| crystal | space group | system | functional | result |
|---|---|---|---|---|
| AgCu2SbS4 | I-42m | - | optB86b-vdW | average volume per atom 20.9 Å³/atom |
| Ti₂Mn | Fd3̄m | - | r2SCAN | average volume per atom 15.6 Å³/atom |
| SiS2 | P21/c | - | a photodiode's simulation (drift-diffusion, with HSE06's gap and AMSET on r²SCAN's bands) | photodiode f_3dB 6.62 GHz; bandwidth-efficiency product 6.62 GHz; J_sat 397.5 A/cm²; quantum efficiency under 213 nm illumination 100 % |
| In₃AlSb₄ | I4̄2m | - | r²SCAN+rVV10 | net magnetization 0.00 μ_B/atom |
| GeAs4O12 | Pbcn | - | HSEsol | net magnetization 0.00 μ_B/atom |
| LaHTe | P6̄m2 | - | r2SCAN | net magnetization 0.00 μ_B/atom |
| Zr₄N₃ | C2/m | - | r2SCAN | modulus of elasticity in shear 111 GPa; Young's modulus 284 GPa |
| YInSn2 | Cmmm | - | r2SCAN | formation enthalpy -0.45 eV atom⁻¹ |
| AgIn₂AsTe₂ | Cc | temperature: 300 | r²SCAN+rVV10 | lattice thermal conductivity along the most conductive direction at 300 K (BTE, r2SCAN) 2.14 W/(m K); mean κ_lat at 300 K with no phonon–isotope scattering (r2SCAN phonon BTE) 1.91 W/(m K); Γ_4ph/Γ_total of heat-carrying phonons at 300 K (r2SCAN, BTE) 23.8 %; Λ_50 at 300 K (phonon BTE, r2SCAN) 102.0 nm; κ_L along a at 300 K (BTE, r2SCAN) 1.78 W/(m K); lattice thermal conductivity along the b axis at 300 K (BTE, r2SCAN) 1.82 W/(m K) |
| Al₂BiP | I4̄2d | temperature: 300 | r2SCAN | lattice thermal conductivity along [001] at 300 K obtained by solving the BTE with r2SCAN force constants 20.30 W/(m K) |
| Sc₄BSe₃ | Cmmm | - | r²SCAN, from the optical spectrum | Drude plasma energy ħω_p 3.32 eV |
| D019 WIr₃ | - | - | r2SCAN | formation enthalpy -0.37 eV atom⁻¹ |
| ScTiN₂ | R3̄m | - | r2SCAN | net magnetization 0.00 μ_B/atom |
| V₃AlC₂ | P6₃/mmc | - | r2SCAN | line resistivity at 8 nm linewidth and 300 K (square cross-section, r2SCAN with any spin-orbit coupling correction) 28.7 μΩ·cm; electron momentum relaxation time at 300 K (Drude model) 17.8 fs; r2SCAN Ziman electron-phonon resistivity at 77 K, SOC-corrected where applicable 1.12 μΩ·cm; Drude plasma frequency calculated with r2SCAN 3.43 eV; d ln ρ_e-ph/dT at T = 300 K (r2SCAN, SOC-corrected where applicable) 0.507 % per K; resistivity anisotropy ρ_max/ρ_min (r2SCAN, with any spin-orbit correction) 3.17 |
| ScHf₄TaGe₄ | Pm | - | r2SCAN | formation enthalpy -0.72 eV atom⁻¹ |
| Fe₃Ni₂ | R3̄m | - | r²SCAN, quasi-harmonic to first order | mean linear thermal expansion coefficient at 300 K from r2SCAN 10.8 ppm/°C; average linear thermal expansion coefficient from 300 to 1000 K calculated with r2SCAN 11.5 ppm/°C; r2SCAN Grüneisen parameter γ at 300 K 1.71; α_V B_T (300 K, r²SCAN) 5.84 MPa/K |